DFT results

Ga-Zn-O in the amorphous phase (Ga:Zn at. ratio 2:1), O atom (bonded to 3 Ga; 3.16 Å from the defect) at an O vacancy holding one H (charge +1; as H on metal; the missing O was bonded to 2 Ga and 2 Zn; nearest metals Ga at 1.7 Å, Ga at 2.2 Å, Zn at 2.5 Å, Zn at 2.5 Å and Zn at 2.9 Å)
functional: HSE06 on r2SCAN geometries
remark: such values missed their lab check; a learned potential made the glass
oxygen-17 quadrupolar coupling C_Q: 5.94 MHz

amorphous In-Ga-Zn oxide (In:Ga:Zn = 2:1:3), O atom (bonded to 2 In and 2 Zn; 3.61 Å from the defect) at interstitial H (charge -1; as a hydroxyl; nearest metals Zn at 2.3 Å, In at 2.5 Å, Zn at 2.6 Å, In at 2.8 Å and In at 2.8 Å)
functional: LAK on r2SCAN geometries
remark: such values missed their lab check; a learned potential made the glass; it may ionize in a larger cell; metals trap two of the electrons, and in HSE06 such forms are almost never as stable as charge +1
oxygen-17 quadrupolar coupling C_Q: 2.30 MHz

amorphous In-Ga-Zn oxide (In:Ga:Zn = 2:3:1), O atom (bonded to 1 In and 2 Ga; 3.68 Å from the defect) at an O vacancy (charge +2; the missing O was bonded to 2 In, 1 Ga and 1 Zn; nearest metals In at 2.3 Å, Zn at 2.3 Å, In at 2.9 Å, Ga at 2.9 Å and Ga at 3.4 Å)
functional: r2SCAN meta-GGA
remark: such values missed their lab check; a learned potential made the glass
oxygen-17 quadrupolar coupling C_Q: 4.27 MHz
EFG asymmetry parameter η: 0.57

amorphous Ga-Zn oxide (Ga:Zn = 5:1), O atom (bonded to 3 Ga; 3.01 Å from the defect) at an O vacancy (charge +2; the missing O was bonded to 3 Ga; nearest metals Ga at 1.8 Å, Ga at 2.4 Å, Ga at 2.6 Å, Ga at 2.9 Å and Ga at 3.3 Å)
functional: LAK on r2SCAN geometries
remark: such values missed their lab check; a learned potential made the glass; includes a lasting rearrangement of the glass
oxygen-17 quadrupolar coupling C_Q: 6.63 MHz

Ga-Zn-O in the amorphous phase (Ga:Zn at. ratio 1:1), O atom (bonded to 1 Ga and 2 Zn; 3.01 Å from the defect) at an O vacancy (charge +2; the missing O was bonded to 2 Ga and 1 Zn; nearest metals Zn at 2.5 Å, Ga at 2.9 Å, Ga at 2.9 Å, Zn at 2.9 Å and Ga at 3.1 Å)
functional: r2SCAN meta-GGA
remark: such values missed their lab check; a learned potential made the glass; includes a lasting rearrangement of the glass
oxygen-17 quadrupolar coupling C_Q: 4.57 MHz
EFG asymmetry parameter η: 0.60

amorphous In-Zn oxide (In:Zn = 1:5), O atom (bonded to 2 In and 2 Zn at 2.01 to 2.32 Å), defect-free, quenched sample 4
functional: r2SCAN with semicore states
remark: such values missed their lab check; a learned potential made the glass
oxygen-17 quadrupolar coupling C_Q: 3.54 MHz

amorphous phase of In-Ga-Zn-O with 3:1:1 cation stoichiometry, O atom (bonded to 2 In and 1 Ga; 2.01 Å from the defect) at interstitial H (charge -1; as a hydroxyl; nearest metals Ga at 2.5 Å, In at 2.6 Å, In at 2.7 Å, Zn at 2.8 Å and In at 2.8 Å)
functional: HSE06 on r2SCAN geometries
remark: such values missed their lab check; a learned potential made the glass; it may ionize in a larger cell; metals trap two of the electrons, and in HSE06 such forms are almost never as stable as charge +1
oxygen-17 quadrupolar coupling C_Q: 4.49 MHz

In-Ga-O in the amorphous phase (In:Ga at. ratio 2:1), O atom (bonded to 4 In at 2.12 to 2.26 Å), defect-free, quenched sample 7
functional: r2SCAN with semicore states
remark: such values missed their lab check; a learned potential made the glass
oxygen-17 quadrupolar coupling C_Q: 4.70 MHz

amorphous phase of In-Ga-Zn-O with 1:3:2 cation stoichiometry, O atom (bonded to 1 In and 2 Ga; 2.55 Å from the defect) at an O vacancy with one H 2.1 Å away (charge -1; as H on metal; the missing O was bonded to 1 In, 1 Ga and 1 Zn; the metals nearest to the vacant site are Zn at 1.5 Å, Ga at 1.6 Å, In at 2.4 Å, Ga at 3.1 Å and Zn at 3.3 Å)
functional: LAK on r2SCAN geometries
remark: such values missed their lab check; a learned potential made the glass; the structure isn't a minimum in HSE06; metals trap two of the electrons, and in HSE06 such forms are almost never as stable as charge +1
oxygen-17 quadrupolar coupling C_Q: 5.18 MHz

amorphous phase of In-Ga-Zn-O with 1:1:2 cation stoichiometry, O atom (bonded to 1 In, 1 Ga and 1 Zn at 1.85 to 2.26 Å), defect-free, quenched sample 7
functional: LAK on r2SCAN geometries
remark: such values missed their lab check; a learned potential made the glass
oxygen-17 quadrupolar coupling C_Q: 4.25 MHz

amorphous phase of In-Ga-Zn-O with 1:3:6 cation stoichiometry, O atom (bonded to 1 Ga and 3 Zn; 3.66 Å from the defect) at interstitial H (charge -1; as a hydroxyl; nearest metals Zn at 2.3 Å, Zn at 2.4 Å, Ga at 2.6 Å, Zn at 2.6 Å and In at 3.0 Å)
functional: r2SCAN meta-GGA
remark: such values missed their lab check; a learned potential made the glass; metals trap two of the electrons, and in HSE06 such forms are almost never as stable as charge +1; includes a lasting rearrangement of the glass
oxygen-17 quadrupolar coupling C_Q: -3.10 MHz
EFG asymmetry parameter η: 0.78

amorphous In-Zn oxide (In:Zn = 1:3), O atom (bonded to 4 Zn; 3.40 Å from the defect) at an O vacancy (charge +2; the missing O was bonded to 4 Zn; nearest metals Zn at 1.9 Å, Zn at 2.1 Å, Zn at 2.4 Å, Zn at 2.9 Å and Zn at 2.9 Å)
functional: LAK on r2SCAN geometries
remark: such values missed their lab check; a learned potential made the glass
oxygen-17 quadrupolar coupling C_Q: 1.73 MHz

amorphous phase of In-Ga-Zn-O with 1:4:1 cation stoichiometry, O atom (bonded to 1 In, 1 Ga and 1 Zn at 1.86 to 2.06 Å), defect-free, quenched sample 7
functional: r2SCAN with semicore states
remark: such values missed their lab check; a learned potential made the glass; the sign means little, as η is near 1
oxygen-17 quadrupolar coupling C_Q: 3.91 MHz

In-Ga-O in the amorphous phase (In:Ga at. ratio 1:2), O atom (bonded to 2 In and 1 Ga at 1.83 to 2.10 Å), defect-free, quenched sample 8
functional: r2SCAN with semicore states
remark: such values missed their lab check; a learned potential made the glass
oxygen-17 quadrupolar coupling C_Q: 5.90 MHz

amorphous In-Zn oxide (In:Zn = 1:2), O atom (bonded to 1 In and 3 Zn; 3.58 Å from the defect) at an O vacancy holding one H (charge +1; as H on metal; the missing O was bonded to 1 In and 3 Zn; nearest metals Zn at 1.9 Å, Zn at 2.0 Å, In at 2.3 Å, Zn at 2.6 Å and Zn at 3.4 Å)
functional: r2SCAN meta-GGA
remark: such values missed their lab check; a learned potential made the glass
oxygen-17 quadrupolar coupling C_Q: -2.85 MHz
EFG asymmetry parameter η: 0.62

amorphous phase of In-Ga-Zn-O with 1:2:1 cation stoichiometry, O atom (bonded to 1 In, 1 Ga and 1 Zn; 3.85 Å from the defect) at interstitial H (charge -1; as a hydroxyl; nearest metals Ga at 2.4 Å, Zn at 2.6 Å, In at 3.0 Å, Ga at 3.1 Å and Ga at 3.5 Å)
functional: r2SCAN meta-GGA
remark: such values missed their lab check; a learned potential made the glass; it may ionize in a larger cell; metals trap two of the electrons, and in HSE06 such forms are almost never as stable as charge +1
oxygen-17 quadrupolar coupling C_Q: 5.38 MHz
EFG asymmetry parameter η: 0.59

In-Ga-O in the amorphous phase (In:Ga at. ratio 1:5), O atom (bonded to 3 Ga; 3.81 Å from the defect) at interstitial H (charge +1; as a hydroxyl; nearest metals Ga at 2.5 Å, Ga at 2.6 Å, In at 2.8 Å, Ga at 2.8 Å and Ga at 2.8 Å)
functional: HSE06 on r2SCAN geometries
remark: such values missed their lab check; a learned potential made the glass; includes a lasting rearrangement of the glass
oxygen-17 quadrupolar coupling C_Q: 5.23 MHz

amorphous phase of In-Ga-Zn-O with 10:1:1 cation stoichiometry, O atom (bonded to 2 In and 1 Ga; 3.17 Å from the defect) at interstitial H (charge -1; as a hydroxyl; nearest metals In at 2.4 Å, In at 2.7 Å, In at 2.8 Å, Ga at 2.9 Å and In at 3.4 Å)
functional: r2SCAN meta-GGA
remark: such values missed their lab check; a learned potential made the glass; the structure isn't a minimum in HSE06; it may ionize in a larger cell; metals trap two of the electrons, and in HSE06 such forms are almost never as stable as charge +1; includes a lasting rearrangement of the glass
oxygen-17 quadrupolar coupling C_Q: 5.22 MHz
EFG asymmetry parameter η: 0.35

a-InGaZnO₄ cooled at a rate of 3 × 10¹² K/s, O atom (bonded to 3 Ga; 2.94 Å from the defect) at an O vacancy (charge +2; the missing O was bonded to 3 Ga; nearest metals Ga at 1.6 Å, Ga at 2.1 Å, Ga at 2.7 Å, Ga at 2.7 Å and In at 3.2 Å)
functional: HSE06 on r2SCAN geometries
remark: such values missed their lab check; a learned potential made the glass; includes a lasting rearrangement of the glass
oxygen-17 quadrupolar coupling C_Q: 5.30 MHz

In₂O₃ in the amorphous state, O atom (bonded to 4 In; 3.19 Å from the defect) at interstitial H (charge -1; as a hydroxyl; nearest metals In at 2.5 Å, In at 2.6 Å, In at 2.7 Å, In at 2.8 Å and In at 2.9 Å)
functional: r2SCAN meta-GGA
remark: such values missed their lab check; a learned potential made the glass; it may ionize in a larger cell; metals trap two of the electrons, and in HSE06 such forms are almost never as stable as charge +1; includes a lasting rearrangement of the glass
oxygen-17 quadrupolar coupling C_Q: 1.23 MHz
EFG asymmetry parameter η: 0.70

In-Zn-O in the amorphous phase (In:Zn at. ratio 2:1), O atom (neighbours In at 2.10 Å (which has 5 O), In at 2.11 Å (3 O), In at 2.29 Å (6 O); 2.41 Å from the defect) at an O vacancy (charge 0; the missing O was bonded to 4 In; nearest metals In at 1.7 Å, In at 2.4 Å, In at 2.5 Å, In at 2.8 Å and Zn at 3.7 Å)
functional: LAK on r2SCAN geometries
remark: such values missed their lab check; a learned potential made the glass; includes a lasting rearrangement of the glass
oxygen-17 quadrupolar coupling C_Q: 4.98 MHz
EFG asymmetry parameter η: 0.77

amorphous phase of In-Ga-Zn-O with 5:1:3 cation stoichiometry, O atom (neighbours In at 2.06 Å (which has 4 O), In at 2.21 Å (6 O), In at 2.24 Å (5 O), In at 2.25 Å (6 O); 2.52 Å from the defect) at an O vacancy (charge +2; the missing O was bonded to 3 In and 1 Zn; nearest metals Zn at 2.2 Å, In at 2.4 Å, In at 2.5 Å, In at 2.6 Å and In at 3.0 Å)
functional: LAK on r2SCAN geometries
remark: such values missed their lab check; a learned potential made the glass
oxygen-17 quadrupolar coupling C_Q: -1.72 MHz
EFG asymmetry parameter η: 0.69

amorphous In-Ga-Zn oxide (In:Ga:Zn = 2:1:2), O atom (bonded to 2 In and 1 Zn; 2.94 Å from the defect) at an O vacancy (charge +2; the missing O was bonded to 2 In and 1 Zn; nearest metals In at 2.2 Å, In at 2.3 Å, Zn at 2.5 Å, Zn at 2.9 Å and Ga at 3.5 Å)
functional: HSE06 on r2SCAN geometries
remark: such values missed their lab check; a learned potential made the glass
oxygen-17 quadrupolar coupling C_Q: 5.90 MHz

Ga-Zn-O in the amorphous phase (Ga:Zn at. ratio 1:5), O atom (bonded to 1 Ga and 3 Zn at 1.87 to 2.14 Å), defect-free, quenched sample 5
functional: LAK on r2SCAN geometries
remark: such values missed their lab check; a learned potential made the glass
oxygen-17 quadrupolar coupling C_Q: 2.23 MHz

Ga₂O₃ in the amorphous state, O atom (bonded to 3 Ga at 1.80 to 1.96 Å), defect-free, quenched sample 6
functional: LAK on r2SCAN geometries
remark: such values missed their lab check; a learned potential made the glass
oxygen-17 quadrupolar coupling C_Q: 4.38 MHz

amorphous phase of In-Ga-Zn-O with 3:2:1 cation stoichiometry, O atom (bonded to 2 In and 1 Ga; to 2 In and 2 Ga without the defect; 2.15 Å from the defect) at an O vacancy (charge +2; the missing O was bonded to 1 In and 2 Ga; nearest metals In at 2.2 Å, Ga at 2.4 Å, Ga at 3.2 Å, In at 3.7 Å and Ga at 3.8 Å)
functional: LAK on r2SCAN geometries
remark: such values missed their lab check; a learned potential made the glass
oxygen-17 quadrupolar coupling C_Q: 3.38 MHz

In-Zn-O in the amorphous phase (In:Zn at. ratio 5:1), O atom (bonded to 3 In and 1 Zn; 3.84 Å from the defect) at interstitial H (charge -1; as a hydroxyl; nearest metals In at 2.6 Å, In at 2.7 Å, In at 2.7 Å, In at 3.0 Å and In at 3.1 Å)
functional: HSE06 on r2SCAN geometries
remark: such values missed their lab check; a learned potential made the glass; it may ionize in a larger cell; metals trap two of the electrons, and in HSE06 such forms are almost never as stable as charge +1; includes a lasting rearrangement of the glass
oxygen-17 quadrupolar coupling C_Q: -2.65 MHz

amorphous phase of In-Ga-Zn-O with 5:1:6 cation stoichiometry, O atom (bonded to 1 In and 3 Zn; 3.19 Å from the defect) at interstitial H (charge -1; as H on metal; nearest metals Zn at 1.6 Å, In at 2.0 Å, In at 3.3 Å, In at 3.3 Å and Zn at 3.4 Å)
functional: LAK on r2SCAN geometries
remark: such values missed their lab check; a learned potential made the glass; usually not the lowest form at this charge; the sign means little, as η is near 1
oxygen-17 quadrupolar coupling C_Q: -1.78 MHz